Simulation summary

orthorhombic CsUAuSe3 in Cmcm
functional: r2SCAN
magnetic moment: 0.3 μB per atom

orthorhombic Mn2IrRh2PtAlGa in I212121
functional: PBEsol+DMFT
calculated band gap: 0.0 eV